{"compound": "gaseous GaC4Cl2H10N in the saturated vapor over solid Ga2(NHtBu)2Cl4", "system": "molecular crystal, space group P21/c, 2 formula units per primitive cell", "method": "PBE0-D4//rev-vdW-DF2", "remark": "the same calculation in rev-vdW-DF2 missed its lab check on differences between like compounds; melting and decomposition are ignored; this method overstates metal-organics' vapor pressures, on average over tenfold; a very soft mode may overstate the entropy and pressure", "vapor mole fraction y_i at P_sat = 1 Torr": 5.5e-09}
{"compound": "hydroxylated monoclinic ZrO2(-111), with 4.5 bridging OH per nm²", "system": "reaction O-H* + SiH2Cl2 → O-SiH2Cl* + HCl (first ligand exchange), 1.33 nm² cell", "method": "r²SCAN+rVV10", "formed Si-O bond length in the final state (FS) [Å]": 1.63}